First-principles data

reaction NH* + O* → OH* + N* on Al-terminated γ-TiAl(110) by RPBE//rev-vdW-DF2 (remark: not checked against measurements) -> reaction energy with each species adsorbed separately 0.41 eV
the reaction CH3* → CH2* + H* on Ni(111) by RPBE//rev-vdW-DF2 (remark: not checked against measurements) -> reaction energy with each species adsorbed separately 0.12 eV
elementary step Mo(HF)(NH)F* → Mo(NH)F* + HF* on the Mo/N termination of β-Mo2N(001) by r2SCAN+rVV10//rev-vdW-DF2 (remark: this method puts whole depositions too far uphill) -> reaction energy with each species adsorbed separately -0.02 eV
the reaction AlH2(Me-amd)* → AlH(Me-amd)* + H* on Al/Co-terminated CoAl(110), Me-amd: N,N'-dimethylacetamidinate by optB88-vdW//rev-vdW-DF2 (remark: this method puts whole depositions too far uphill) -> reaction energy with each species adsorbed separately -0.09 eV
elementary step PH3* → PH2* + H* on the Ru/Si-terminated (110) surface of RuSi in the CsCl structure type by optB88-vdW//rev-vdW-DF2 (remark: not checked against measurements) -> reaction energy with each species adsorbed separately -0.07 eV
AlCl3* + RhCl3* → AlCl4* + RhCl2* step on the (110) surface of RhAl with mixed Al/Rh termination by rev-vdW-DF2 (remark: this method puts whole depositions too far uphill) -> reaction energy with each species adsorbed separately -0.51 eV
surface reaction cyclo[CH(SiH3)CHCHCHCH](ads) → cyclo[CH(SiH2)CHCHCHCH](ads) + H(ads) on NiSi(111) with mixed Ni/Si termination by r2SCAN+rVV10//rev-vdW-DF2 (remark: not checked against measurements) -> reaction energy with each species adsorbed separately -1.06 eV
amorphous HfO2 with 6.7 OH/nm², reaction HfCl4 → HfCl3* + Cl* at a full inhibitor layer of aniline (bound by aniline + OH* → C6H6N* + H2O; 4.2 per nm²), 1.19 nm² cell by r2SCAN+rVV10 (remark: not checked against measurements; one patch of a glass that a learned potential made; other bonds change too) -> reaction energy to the adsorbed products, relative to the separated reactants 0.81 eV
surface reaction CH2CHCH2_ads → CH2CCH2_ads + H_ads on single-crystal Ir(211) by r2SCAN+rVV10//rev-vdW-DF2 (remark: not checked against measurements) -> reaction energy with each species adsorbed separately 0.11 eV
surface reaction Rh(CH2CHCHCH2)_ads → Rh(CH2CHCCH2)_ads + H_ads on single-crystal Rh(111) by RPBE//rev-vdW-DF2 (remark: this method puts whole depositions too far uphill) -> reaction energy with each species adsorbed separately 0.24 eV
Si(111), with one H on each top Si atom, etch step (*Si)SiH2(OH) → *Si(OH) + SiH2(g) (SiH2 leaving), 1.15 nm² cell by ωB97M-V//r2SCAN+rVV10 (remark: r2SCAN+rVV10 missed its lab check on desorption; a structure isn't fully relaxed) -> net reaction energy after product desorption 2.80 eV
Al(C2H5)3* → Al(C2H5)2* + C2H5* on Al-terminated θ-CuAl2(001) by rev-vdW-DF2 (remark: this method puts whole depositions too far uphill) -> reaction energy with each species adsorbed separately -0.16 eV